DFT results

| crystal | space group | method | result |
|---|---|---|---|
| CaNi2(PO4)2 | R-3, rhombohedral | r2SCAN+U | electrons per atom (filled shells, Ni 3d) 8.2; band centre from the valence band top (filled shells, Ni 3d) -2.43 eV; electrons per atom (filled shells, P 3p) 1.1; band centre from the valence band top (filled shells, P 3p) -5.20 eV; electrons per atom (filled shells, O 2p) 5.1; band centre from the valence band top (filled shells, O 2p) -3.00 eV |
| TiSnSe | P4/nmm, tetragonal | r2SCAN | electrons per atom (filled shells, Ti 3d) 2.8; band centre from the Fermi level (filled shells, Ti 3d) -2.06 eV; electrons per atom (filled shells, Sn 5s) 1.3; band centre from the Fermi level (filled shells, Sn 5s) -8.14 eV; electrons per atom (filled shells, Sn 5p) 2.8; electrons per atom (filled shells, Se 4p) 4.6 |
| AcSF | P4/nmm, tetragonal | r2SCAN | electrons per atom (filled shells, Ac 6d) 1.3; band centre from the valence band top (filled shells, Ac 6d) -3.32 eV; electrons per atom (filled shells, Ac 5f) 0.4; band centre from the valence band top (filled shells, Ac 5f) -2.89 eV; electrons per atom (filled shells, S 3p) 4.6; band centre from the valence band top (filled shells, S 3p) -1.10 eV |
| RbPbYO3 | P2_1/m, monoclinic | r2SCAN+rVV10 | electrons per atom (filled shells, Y 4d) 1.2; band centre from the valence band top (filled shells, Y 4d) -2.10 eV; electrons per atom (filled shells, O 2p) 5.0; band centre from the valence band top (filled shells, O 2p) -1.62 eV |
| CsYTe4 | P4/nbm, tetragonal | r2SCAN+rVV10 | electrons per atom (filled shells, Cs 5p) 6.0; band centre from the valence band top (filled shells, Cs 5p) -9.45 eV; electrons per atom (filled shells, Y 4d) 1.9; electrons per atom (filled shells, Te 5s) 1.8; band centre from the valence band top (filled shells, Te 5s) -11.52 eV; electrons per atom (filled shells, Te 5p) 4.4 |
| Ca7RuN6 | Pbcn, orthorhombic | r2SCAN | electrons per atom (filled shells, Ru 4d) 6.3; band centre from the valence band top (filled shells, Ru 4d) -4.23 eV; electrons per atom (filled shells, N 2p) 4.6; band centre from the valence band top (filled shells, N 2p) -3.15 eV |
| C10H8N4I4 | P-1, triclinic | r2SCAN+rVV10 | electrons per atom (filled shells, I 5p) 5.0; band centre from the valence band top (filled shells, I 5p) -1.34 eV |
| Ba2Zn7Ga | P-4m2, tetragonal | r2SCAN | electrons per atom (filled shells, Ga 4p) 3.4; band centre from the Fermi level (filled shells, Ga 4p) -2.30 eV |
| K3SnCl6 | R-3, rhombohedral | r2SCAN+rVV10 | electrons per atom (filled shells, K 3p) 6.0; band centre from the valence band top (filled shells, K 3p) -12.69 eV; electrons per atom (filled shells, Sn 5s) 1.5; band centre from the valence band top (filled shells, Sn 5s) -5.97 eV; electrons per atom (filled shells, Sn 5p) 1.6; electrons per atom (filled shells, Cl 3p) 5.6 |
| Ba6SbAs2P | P2_1/c, monoclinic | r2SCAN+rVV10 | electrons per atom (filled shells, As 4s) 1.8; band centre from the valence band top (filled shells, As 4s) -8.66 eV; electrons per atom (filled shells, As 4p) 4.9; band centre from the valence band top (filled shells, As 4p) -0.67 eV; electrons per atom (filled shells, P 3p) 5.0; band centre from the valence band top (filled shells, P 3p) -0.87 eV |
| Pd8Cu2In | C2/m, monoclinic | r2SCAN | electrons per atom (filled shells, In 5p) 1.9; band centre from the Fermi level (filled shells, In 5p) -3.68 eV |
| skutterudite EuFe4Sb12 | - | r2SCAN | electrons per atom (filled shells, Eu 5d) 1.8; electrons per atom (filled shells, Eu 4f) 6.9; band centre from the Fermi level (filled shells, Eu 4f) -0.44 eV; electrons per atom (filled shells, Fe 3d) 7.0; band centre from the Fermi level (filled shells, Fe 3d) -1.75 eV; electrons per atom (filled shells, Sb 5s) 1.7 |
| CrZr2Se4 | C2/m, monoclinic | r2SCAN | electrons per atom (filled shells, Cr 3d) 4.9; band centre from the Fermi level (filled shells, Cr 3d) -2.20 eV; electrons per atom (filled shells, Zr 4d) 2.9; electrons per atom (filled shells, Se 4p) 4.6; band centre from the Fermi level (filled shells, Se 4p) -4.19 eV |
| Ba2Au4AlSi3 | P-4m2, tetragonal | r2SCAN | electrons per atom (filled shells, Si 3p) 3.3; band centre from the Fermi level (filled shells, Si 3p) -3.08 eV |
| CrTiIrO6 | P42nm | r2SCAN+U | electrons per atom (filled shells, Cr 3d) 4.0; band centre from the valence band top (filled shells, Cr 3d) -2.67 eV; electrons per atom (filled shells, Ti 3d) 1.8; band centre from the valence band top (filled shells, Ti 3d) -4.35 eV; electrons per atom (filled shells, Ir 5d) 6.4; band centre from the valence band top (filled shells, Ir 5d) -3.96 eV |
| SrTm2S4 | Pnma, orthorhombic | r2SCAN | electrons per atom (filled shells, Tm 5d) 1.8; electrons per atom (filled shells, S 3p) 4.9; band centre from the valence band top (filled shells, S 3p) -1.89 eV |